| Compound | Symmetry | Case | Theory | Remark | Result |
|---|---|---|---|---|---|
| AgPt<sub>2</sub>Zn | Pmmm | -2% biaxial strain in the (100) plane | r2SCAN | - | mean density of states in a window of roughly ±0.2 eV centred on E<sub>F</sub> 0.302 states/eV per atom; ⟨v<sub>F</sub>⟩ 8.724 10⁵ m/s; strain energy per atom 9.342 meV per atom; average of the two in-plane principal stresses (tension taken as positive) -4.999 GPa |
| ordered Ga<sub>0.5</sub>Al<sub>0.5</sub>N | R3m | - | PBE | doubtful: it includes the strain energy of another functional's geometry | ΔE<sub>f</sub> -0.19 eV per atom |
| NiPdTe<sub>4</sub> | P2/m | - | vdW-DF-C09 | - | B<sub>0</sub> 70 GPa |
| ordered Zr<sub>0.25</sub>Ti<sub>0.75</sub>N | Cmmm | - | vdW-DF-C09 | - | mean density of states in a window of roughly ±0.4 eV centred on E<sub>F</sub> 0.404 states/eV per atom |
| FeLiSi<sub>2</sub> | Cmcm | - | PBE | - | mean density of states in a window of roughly ±0.2 eV centred on E<sub>F</sub> 0.531 states/eV per atom |
| Ba<sub>2</sub>Cr<sub>3</sub>O<sub>9</sub>Sr | P1 | - | PBE+U | - | length of lattice vector a 5.686 Å; b lattice parameter 5.697 Å; c lattice constant 7.740 Å |
| GeN<sub>8</sub>Si<sub>4</sub>Ti | Pm | - | PBEsol | - | lowest ω<sub>opt</sub>(Γ) (< 0 if imaginary) 123.5 1/cm |
| ordered Hf<sub>0.5</sub>Ti<sub>0.5</sub>O<sub>2</sub> | Pmn2<sub>1</sub> | - | optB88-vdW | doubtful | electron effective mass m* 1.63 m_0 |